Computed values

Task: estimate the DFT (PBEsol) result for Cs2Pb2Cl3Br3 (P-4m2) (+1% biaxial strain in the (001) plane).
Answer: effective mass of electrons 0.23 m_e